wurtzite-stannite MgCu2SiS4; r2SCAN; longest S bond length in the first coordination shell: 2.471 Å
germanium disulphide (GeS2) (Fdd2), +1.6% [010] uniaxial strain; PBEsol; longest S bond length in the first coordination shell: 2.243 Å; ⟨ε_⊥⟩: -0.143 %